First-principles data

PdPt(100) surface (space group P4/nmm), t_film = 6.9 Å | DFT-PBE | workfunction 4.83 eV
Rh(311) surface, t_film = 11.4 Å | BLYP | workfunction 4.39 eV [experiment: Rh (Fm-3m): work function 4.58 eV (outgassed surface, thermionic emission)]
Fe2Mn(0001) surface (space group P-3m1), t_film = 17.9 Å | DFT-PBE (remark: not the ground state; doubtful) | workfunction 4.98 eV
TiNbRu2(110) surface (space group P4/mmm), t_film = 8.7 Å | DFT-r2SCAN | workfunction 4.54 eV
WGeSi(010) surface (space group Fmm2), t_film = 20.9 Å | DFT (LDA) | workfunction 4.65 eV
VWSi4(110) surface (space group C2/m), t_film = 8.8 Å | DFT-r2SCAN | workfunction 5.04 eV
RuAl2(10-10) surface (space group P-3m1), t_film = 9.9 Å | DFT-PBE | workfunction 4.28 eV
PbSiGe2 (space group R3m), (11-20) surface, 6.3 Å film | DFT-PBE | workfunction 4.19 eV
NiSi, (001)-oriented film, ≈8 Å thick, Si → Ge substitution at the outermost Si sites | DFT-r2SCAN | workfunction 4.64 eV
CaAg(100) surface (space group Cmcm), t_film = 4.0 Å | DFT-PBEsol | workfunction 3.04 eV
Si2CGe(11-20) surface (space group R3m), t_film = 6.8 Å | DFT-r2SCAN | workfunction 4.70 eV
CoNiSi4, (11-20) film, about 9 Å thick ({110} on the underlying cubic axes), with Ir for the outermost Co | DFT-r2SCAN | workfunction 5.04 eV
Ge5SiAsP5, S substituting for P (site 2 of 5) in a sheet, 20% S | PBE+D3(BJ) (remark: doubtful) | workfunction 4.65 eV
CuAu-type NaBi(110) surface, t_film = 19.2 Å | DFT-PBEsol | workfunction 3.21 eV
HfN(10-10) surface (space group P6_3/mmc), t_film = 8.2 Å | DFT-PBEsol | workfunction 3.79 eV [experiment: HfN (Fm-3m): work function 3.7 eV]
ordered Ga0.4Al0.6Sb(11-20) surface (space group Cm), t_film = 6.5 Å | DFT-PBEsol (remark: doubtful) | workfunction 4.80 eV